At the r2SCAN+rVV10 with HSE06 band edges level, P63/mmc MoS2(0001) on I4/mmm La2O2Te(103) shows a hole barrier from the film into the substrate of -0.721 eV and an electron barrier from the substrate into the film of -1.89 eV. At the r2SCAN+rVV10 with HSE06 band edges level, the Fd-3m Si(100)/I4/mmm K2HgO2(001) interface shows a hole barrier from the film into the substrate of -0.125 eV and an electron barrier from the substrate into the film of -2.30 eV. At the r2SCAN+rVV10 with HSE06 band edges level, the P2/c Lu2WO6(100)/R-3c InF3(01-12) interface, fit 2 shows a hole barrier from the film into the substrate of 2.78 eV and an electron barrier from the substrate into the film of 1.09 eV. At the r2SCAN+rVV10 with HSE06 band edges level, the Ibam SiS2(010)/F-43m ZnTe(110) interface shows a hole barrier from the film into the substrate of -1.56 eV and an electron barrier from the substrate into the film of 0.284 eV. At the r2SCAN+rVV10 with HSE06 band edges level, the P6_3/mmc InSe(0001)/I4_1/amd TbPO4(100) interface (remark: 4f levels left out) shows a hole barrier from the film into the substrate of 3.09 eV and an electron barrier from the substrate into the film of -3.70 eV. According to r2SCAN+rVV10 with HSE06 band edges, the R-3 CaSnF6(01-12)/Pnnm RuAs2(010) interface has a hole barrier from the film into the substrate of -5.43 eV and an electron barrier from the substrate into the film of 1.54 eV. At the r2SCAN+rVV10 with HSE06 band edges level, the P-1 HfZrO4(001) [baddeleyite (001)]/P-3m1 Ge2Sb2Te5(0001) interface shows a hole barrier from the film into the substrate of -3.53 eV and an electron barrier from the substrate into the film of 1.51 eV. At the r2SCAN+rVV10 with HSE06 band edges level, I-4 ZnGa2Te4(100) on P63cm YInO3(10-10) shows a hole barrier from the film into the substrate of 1.03 eV and an electron barrier from the substrate into the film of -1.01 eV. At the r2SCAN+rVV10 with HSE06 band edges level, the P-3m1 AgScSe2(10-14)/Amm2 SrNb6O16(010) interface shows a hole barrier from the film into the substrate of 2.94 eV and an electron barrier from the substrate into the film of 1.15 eV. At the r2SCAN+rVV10 with HSE06 band edges level, Fm-3m TbN(100) on Pnma GeS(100), fit 2 (remark: 4f levels left out) shows a hole barrier from the film into the substrate of -0.314 eV and an electron barrier from the substrate into the film of -1.27 eV. According to r2SCAN+rVV10 with HSE06 band edges, P-3m1 ZrSe2(0001) on R-3 MgPSe3(0001) has a hole barrier from the film into the substrate of 0.922 eV and an electron barrier from the substrate into the film of -1.23 eV. At the r2SCAN+rVV10 with HSE06 band edges level, Fm-3m KBr(100) on Fm-3m NaF(100) shows a hole barrier from the film into the substrate of 2.03 eV and an electron barrier from the substrate into the film of -1.29 eV. According to r2SCAN+rVV10 with HSE06 band edges, Pbcm PbO(100) on P63/mmc AgCoO2(0001) has a hole barrier from the film into the substrate of -1.42 eV and an electron barrier from the substrate into the film of -1.32 eV. At the r2SCAN+rVV10 with HSE06 band edges level, the Pm-3m Mg3NF3(100)/P6_3/mmc InSe(0001) interface shows a hole barrier from the film into the substrate of -0.383 eV and an electron barrier from the substrate into the film of 3.98 eV. At the r2SCAN+rVV10 with HSE06 band edges level, the F-43m GaP(110)/I4/mmm Sr2TiO4(001) interface, fit 2 shows a hole barrier from the film into the substrate of 1.50 eV and an electron barrier from the substrate into the film of 0.174 eV. According to r2SCAN+rVV10 with HSE06 band edges, Pmn21 AgCu2PS4(010) on C2/m As2Te3(001) has a hole barrier from the film into the substrate of -0.950 eV and an electron barrier from the substrate into the film of 0.879 eV. According to r2SCAN+rVV10 with HSE06 band edges, the Fm-3m BaO(100)/P3_121 Te(10-10) interface has a hole barrier from the film into the substrate of -1.30 eV and an electron barrier from the substrate into the film of 1.51 eV. According to r2SCAN+rVV10 with HSE06 band edges, R-3m NaInSe2(10-14) on I-4 ZnIn2Se4(100) has a hole barrier from the film into the substrate of 1.25 eV and an electron barrier from the substrate into the film of 1.22 eV. At the r2SCAN+rVV10 with HSE06 band edges level, the F-43m YNiSb(110)/Immm CsS(101) interface shows a hole barrier from the film into the substrate of 2.14 eV and an electron barrier from the substrate into the film of -0.160 eV. At the r2SCAN+rVV10 with HSE06 band edges level, the P-3m1 ZrS2(0001)/I-42m Cu2CdSnTe4(001) interface shows a hole barrier from the film into the substrate of -1.23 eV and an electron barrier from the substrate into the film of -0.0762 eV. At the r2SCAN+rVV10 with HSE06 band edges level, the P2_1/c TaON(100)/P3_221 SiO2(10-10) interface shows a hole barrier from the film into the substrate of 2.09 eV. At the r2SCAN+rVV10 with HSE06 band edges level, the Fm-3m BaF2(111)/I4_1/a CaMoO4(001) interface shows a hole barrier from the film into the substrate of -1.70 eV and an electron barrier from the substrate into the film of 2.32 eV. According to r2SCAN+rVV10 with HSE06 band edges, the Fd-3m La2Zr2O7(110)/F-43m HoNiSb(110) interface (remark: 4f levels left out) has a hole barrier from the film into the substrate of -4.41 eV and an electron barrier from the substrate into the film of 0.718 eV. At the r2SCAN+rVV10 with HSE06 band edges level, the Fdd2 PtF4(100)/P6_3/mmc MoSe2(0001) interface, fit 2 shows a hole barrier from the film into the substrate of -2.07 eV and an electron barrier from the substrate into the film of -0.172 eV. At the r2SCAN+rVV10 with HSE06 band edges level, the Ibam Na3AgO2(011)/C2/c LaNbO4(110) interface shows a hole barrier from the film into the substrate of 1.80 eV and an electron barrier from the substrate into the film of -1.17 eV. At the r2SCAN+rVV10 with HSE06 band edges level, the Fm-3m Mg2Ge(111)/Fdd2 Ba3P4(010) interface shows a hole barrier from the film into the substrate of 0.797 eV and an electron barrier from the substrate into the film of 0.148 eV. According to r2SCAN+rVV10 with HSE06 band edges, the Cmc2_1 Si2N2O(010)/Fddd Ag2SO4(001) interface, fit 2 has a hole barrier from the film into the substrate of -0.556 eV and an electron barrier from the substrate into the film of 2.93 eV. At the r2SCAN+rVV10 with HSE06 band edges level, Pbcm CaNb2O4(010) on P63mc ZnO(11-20) shows a hole barrier from the film into the substrate of 2.76 eV and an electron barrier from the substrate into the film of 2.33 eV. According to r2SCAN+rVV10 with HSE06 band edges, the Pnma GdAlO3(100)/Fd-3m Si(110) interface, fit 2 (remark: 4f levels left out) has a hole barrier from the film into the substrate of -4.62 eV and an electron barrier from the substrate into the film of 1.10 eV. In experiments on the interface of Si with GdAlO3 (hexagonal), the conduction band offset is 2.1 eV (GdAlO3's edge is the higher, film, internal photoemission). According to r2SCAN+rVV10 with HSE06 band edges, the R-3c Al2O3(01-12)/I-42d CuInS2(101) interface has a hole barrier from the film into the substrate of -3.21 eV and an electron barrier from the substrate into the film of 3.80 eV. At the r2SCAN+rVV10 with HSE06 band edges level, the C2/c BiVO4(110)/C2/c Nb2O5(001) interface shows a hole barrier from the film into the substrate of 1.11 eV and an electron barrier from the substrate into the film of 0.139 eV. According to r2SCAN+rVV10 with HSE06 band edges, the Pa-3 MgTe2(110)/R3m InSe(0001) interface has a hole barrier from the film into the substrate of 0.336 eV and an electron barrier from the substrate into the film of 0.954 eV.